Calculated properties

amorphous In-Ga-Zn-O (In:Ga:Zn = 1:4:1), O atom (bonded to 1 In, 2 Ga and 1 Zn; 3.83 Å from the defect) at an O vacancy holding two H (charge +2; as one H on metal and a hydroxyl; the missing O was bonded to 1 In, 1 Ga and 1 Zn; nearest metals Ga at 2.1 Å, Zn at 2.2 Å, In at 2.7 Å, Ga at 2.8 Å and Zn at 3.1 Å) by LAK on r²SCAN geometries (remark: such values missed their lab check; a learned potential made the glass) -> ¹⁷O quadrupole coupling C_Q (eQV_zz/h) 2.49 MHz
amorphous In-Ga-Zn-O (In:Ga:Zn = 2:3:1), O atom (bonded to 1 In and 2 Ga; 3.88 Å from the defect) at an O vacancy holding one H (charge -1; as H on metal; the missing O was bonded to 2 In, 1 Ga and 1 Zn; nearest metals In at 1.7 Å, Zn at 2.2 Å, Ga at 2.3 Å, In at 3.1 Å and Ga at 3.4 Å) by LAK on r²SCAN geometries (remark: such values missed their lab check; a learned potential made the glass; it may ionize in a larger cell; metals trap two of the electrons, and in HSE06 such forms are almost never as stable as charge +1) -> ¹⁷O quadrupole coupling C_Q (eQV_zz/h) 4.41 MHz
amorphous ternary oxide containing gallium and zinc in a mole ratio of 1 to 5, O atom (bonded to 4 Zn at 1.92 to 2.02 Å), defect-free, quenched sample 7 by HSE06 on r²SCAN geometries (remark: such values missed their lab check; a learned potential made the glass) -> ¹⁷O quadrupole coupling C_Q (eQV_zz/h) -1.31 MHz
amorphous Ga-Zn oxide (Ga:Zn = 2:1), O atom (bonded to 3 Ga; 3.14 Å from the defect) at an O vacancy (charge 0; the missing O was bonded to 2 Ga and 2 Zn; nearest metals Ga at 1.6 Å, Ga at 1.8 Å, Zn at 2.5 Å, Zn at 2.6 Å and Zn at 2.8 Å) by LAK on r²SCAN geometries (remark: such values missed their lab check; a learned potential made the glass) -> ¹⁷O quadrupole coupling C_Q (eQV_zz/h) 4.71 MHz
amorphous In-Ga-Zn-O (In:Ga:Zn = 5:1:6), O atom (bonded to 1 In and 3 Zn; 2.90 Å from the defect) at an O vacancy with one H 2.7 Å away (charge -1; as H on metal; the missing O was bonded to 1 In and 3 Zn; the metals nearest to the vacant site are Zn at 1.6 Å, Zn at 1.8 Å, In at 2.0 Å, Zn at 2.2 Å and Zn at 3.1 Å) by LAK on r²SCAN geometries (remark: such values missed their lab check; a learned potential made the glass; it may ionize in a larger cell; metals trap two of the electrons, and in HSE06 such forms are almost never as stable as charge +1) -> ¹⁷O quadrupole coupling C_Q (eQV_zz/h) -2.73 MHz
amorphous In-Ga oxide (In:Ga = 3:1), O atom (bonded to 3 In and 1 Ga; 3.96 Å from the defect) at interstitial H (charge -1; as H on metal; nearest metals Ga at 1.6 Å, In at 2.3 Å, In at 3.0 Å, Ga at 3.4 Å and In at 3.5 Å) by LAK on r²SCAN geometries (remark: such values missed their lab check; a learned potential made the glass; usually not the lowest form at this charge; includes a lasting rearrangement of the glass) -> ¹⁷O quadrupole coupling C_Q (eQV_zz/h) -2.46 MHz
amorphous In-Ga-Zn-O (In:Ga:Zn = 1:1:4), O atom (bonded to 1 Ga and 3 Zn; 3.12 Å from the defect) at an O vacancy (charge 0; the missing O was bonded to 1 In and 3 Zn; nearest metals Zn at 1.5 Å, Zn at 1.6 Å, Zn at 1.6 Å, In at 2.4 Å and Zn at 3.6 Å) by r2SCAN meta-GGA (remark: such values missed their lab check; a learned potential made the glass) -> ¹⁷O quadrupole coupling C_Q (eQV_zz/h) -2.26 MHz, EFG asymmetry parameter η 0.84
amorphous ternary oxide containing gallium and zinc in a mole ratio of 5 to 1, O atom (bonded to 2 Ga and 1 Zn at 1.84 to 1.92 Å), defect-free, quenched sample 7 by r2SCAN meta-GGA (remark: such values missed their lab check; a learned potential made the glass) -> ¹⁷O quadrupole coupling C_Q (eQV_zz/h) 6.50 MHz, EFG asymmetry parameter η 0.46
amorphous In-Zn oxide (In:Zn = 1:1), O atom (bonded to 4 In; 2.53 Å from the defect) at an O vacancy holding two H (charge 0; as two H on metals; the missing O was bonded to 2 In and 2 Zn; nearest metals Zn at 2.0 Å, In at 2.1 Å, Zn at 2.5 Å, In at 2.7 Å and In at 3.4 Å) by LAK on r²SCAN geometries (remark: such values missed their lab check; a learned potential made the glass; the structure isn't a minimum in HSE06) -> ¹⁷O quadrupole coupling C_Q (eQV_zz/h) 1.99 MHz
amorphous In-Ga-Zn-O (In:Ga:Zn = 10:1:1), O atom (bonded to 4 In at 2.12 to 2.27 Å) (the higher in coupling of 2 such), defect-free, quenched sample 7 by HSE06 on r²SCAN geometries (remark: such values missed their lab check; a learned potential made the glass) -> ¹⁷O quadrupole coupling C_Q (eQV_zz/h) -2.22 MHz
am-In2O3, O atom (bonded to 3 In; 3.84 Å from the defect) at an O vacancy (charge 0; the missing O was bonded to 4 In; nearest metals In at 1.7 Å, In at 2.0 Å, In at 2.3 Å, In at 2.7 Å and In at 3.4 Å) by r2SCAN meta-GGA (remark: such values missed their lab check; a learned potential made the glass) -> ¹⁷O quadrupole coupling C_Q (eQV_zz/h) 5.30 MHz, EFG asymmetry parameter η 0.29
amorphous In-Ga-Zn-O (In:Ga:Zn = 1:3:2), O atom (bonded to 1 In and 2 Ga; 2.71 Å from the defect) at an O vacancy (charge 0; the missing O was bonded to 2 In, 1 Ga and 1 Zn; nearest metals In at 1.8 Å, Zn at 1.9 Å, In at 2.3 Å, Zn at 3.2 Å and Ga at 3.2 Å) by HSE06 on r²SCAN geometries (remark: such values missed their lab check; a learned potential made the glass; includes a lasting rearrangement of the glass) -> ¹⁷O quadrupole coupling C_Q (eQV_zz/h) 4.57 MHz
amorphous In-Ga-Zn oxide (In:Ga:Zn = 2:1:1), O atom (bonded to 4 In; 3.37 Å from the defect) at an O vacancy (charge +2; the missing O was bonded to 1 In, 2 Ga and 1 Zn; nearest metals In at 1.9 Å, Ga at 2.2 Å, Zn at 2.2 Å, Ga at 2.3 Å and Zn at 2.9 Å) by LAK on r²SCAN geometries (remark: such values missed their lab check; a learned potential made the glass; the sign means little, as η is near 1) -> ¹⁷O quadrupole coupling C_Q (eQV_zz/h) -1.60 MHz
amorphous ternary oxide containing indium and gallium in a mole ratio of 1 to 5, O atom (bonded to 1 In and 2 Ga; 1.59 Å from the defect) at an O vacancy (charge +2; the missing O was bonded to 3 Ga; nearest metals Ga at 1.8 Å, Ga at 2.3 Å, Ga at 2.4 Å, Ga at 2.5 Å and In at 3.5 Å) by LAK on r²SCAN geometries (remark: such values missed their lab check; a learned potential made the glass) -> ¹⁷O quadrupole coupling C_Q (eQV_zz/h) 4.29 MHz
amorphous ternary oxide containing indium and gallium in a mole ratio of 2 to 1, O atom (bonded to 3 In and 1 Ga; 2.64 Å from the defect) at interstitial H (charge -1; as H on metal; nearest metals In at 1.8 Å, In at 2.0 Å, Ga at 2.7 Å, In at 3.5 Å and In at 3.6 Å) by HSE06 on r²SCAN geometries (remark: such values missed their lab check; a learned potential made the glass; usually not the lowest form at this charge; includes a lasting rearrangement of the glass) -> ¹⁷O quadrupole coupling C_Q (eQV_zz/h) 1.12 MHz
amorphous In-Ga oxide (In:Ga = 1:1), O atom (bonded to 1 In and 2 Ga; 3.57 Å from the defect) at an O vacancy holding two H (charge 0; as two H on metals; the missing O was bonded to 2 In and 1 Ga; nearest metals Ga at 1.7 Å, In at 2.2 Å, In at 2.2 Å, In at 3.6 Å and Ga at 3.7 Å) by r2SCAN meta-GGA (remark: such values missed their lab check; a learned potential made the glass) -> ¹⁷O quadrupole coupling C_Q (eQV_zz/h) 5.08 MHz, EFG asymmetry parameter η 0.32
amorphous In-Ga-Zn-O (In:Ga:Zn = 2:1:2), O atom (bonded to 1 In and 3 Zn; 3.38 Å from the defect) at an O vacancy (charge +2; the missing O was bonded to 1 In, 1 Ga and 1 Zn; nearest metals Zn at 2.7 Å, Zn at 2.7 Å, Ga at 2.8 Å, In at 3.1 Å and Ga at 3.6 Å) by HSE06 on r²SCAN geometries (remark: such values missed their lab check; a learned potential made the glass; includes a lasting rearrangement of the glass) -> ¹⁷O quadrupole coupling C_Q (eQV_zz/h) -3.09 MHz
amorphous In-Ga-Zn-O (In:Ga:Zn = 2:1:3), O atom (bonded to 2 In and 2 Zn; to 1 In and 2 Zn without the defect; 2.90 Å from the defect) at interstitial H (charge -1; as H on metal; nearest metals Zn at 1.7 Å, In at 1.9 Å, Zn at 2.9 Å, Zn at 3.4 Å and Ga at 3.5 Å) by LAK on r²SCAN geometries (remark: such values missed their lab check; a learned potential made the glass; usually not the lowest form at this charge; includes a lasting rearrangement of the glass) -> ¹⁷O quadrupole coupling C_Q (eQV_zz/h) 1.72 MHz
amorphous ternary oxide containing indium and zinc in a mole ratio of 2 to 1, O atom (bonded to 3 In; 2.83 Å from the defect) at interstitial H (charge -1; as H on metal; nearest metals Zn at 1.9 Å, In at 2.0 Å, Zn at 2.1 Å, Zn at 2.8 Å and In at 3.3 Å) by LAK on r²SCAN geometries (remark: such values missed their lab check; a learned potential made the glass; usually not the lowest form at this charge) -> ¹⁷O quadrupole coupling C_Q (eQV_zz/h) 3.35 MHz
amorphous In-Ga-Zn-O (In:Ga:Zn = 1:1:2), O atom (bonded to 2 Ga and 1 Zn; 3.10 Å from the defect) at an O vacancy (charge +2; the missing O was bonded to 2 Ga and 1 Zn; nearest metals Zn at 2.6 Å, Ga at 2.9 Å, Ga at 3.0 Å, Zn at 3.1 Å and Zn at 3.2 Å) by LAK on r²SCAN geometries (remark: such values missed their lab check; a learned potential made the glass; includes a lasting rearrangement of the glass) -> ¹⁷O quadrupole coupling C_Q (eQV_zz/h) 3.77 MHz
amorphous Ga-Zn oxide (Ga:Zn = 1:1), O atom (bonded to 1 Ga and 2 Zn; 2.84 Å from the defect) at an O vacancy (charge 0; the missing O was bonded to 1 Ga and 3 Zn; nearest metals Zn at 1.6 Å, Ga at 1.6 Å, Zn at 1.8 Å, Ga at 3.0 Å and Zn at 3.0 Å) by LAK on r²SCAN geometries (remark: such values missed their lab check; a learned potential made the glass) -> ¹⁷O quadrupole coupling C_Q (eQV_zz/h) 4.59 MHz
amorphous ternary oxide containing indium and zinc in a mole ratio of 1 to 5, O atom (bonded to 2 In and 1 Zn; 3.92 Å from the defect) at interstitial H (charge -1; as a hydroxyl; nearest metals Zn at 2.4 Å, Zn at 2.5 Å, Zn at 2.7 Å, Zn at 2.8 Å and Zn at 2.8 Å) by HSE06 on r²SCAN geometries (remark: such values missed their lab check; a learned potential made the glass; it may ionize in a larger cell; metals trap two of the electrons, and in HSE06 such forms are almost never as stable as charge +1) -> ¹⁷O quadrupole coupling C_Q (eQV_zz/h) 5.53 MHz
amorphous Ga-Zn oxide (Ga:Zn = 1:2), O atom (bonded to 1 Ga and 2 Zn; 3.22 Å from the defect) at an O vacancy holding one H (charge -1; as H on metal; the missing O was bonded to 1 Ga and 3 Zn; nearest metals Zn at 1.8 Å, Zn at 1.9 Å, Ga at 2.3 Å, Zn at 2.4 Å and Zn at 3.3 Å) by LAK on r²SCAN geometries (remark: such values missed their lab check; a learned potential made the glass; metals trap two of the electrons, and in HSE06 such forms are almost never as stable as charge +1; includes a lasting rearrangement of the glass) -> ¹⁷O quadrupole coupling C_Q (eQV_zz/h) 4.08 MHz
amorphous In-Ga-Zn-O (In:Ga:Zn = 4:1:1), O atom (bonded to 1 In, 1 Ga and 2 Zn; to 1 In, 1 Ga and 1 Zn without the defect; 3.07 Å from the defect) at interstitial H (charge -1; as a hydroxyl; nearest metals Zn at 2.4 Å, In at 2.6 Å, In at 2.7 Å, In at 3.0 Å and In at 3.3 Å) by HSE06 on r²SCAN geometries (remark: such values missed their lab check; a learned potential made the glass; metals trap two of the electrons, and in HSE06 such forms are almost never as stable as charge +1; includes a lasting rearrangement of the glass) -> ¹⁷O quadrupole coupling C_Q (eQV_zz/h) -3.03 MHz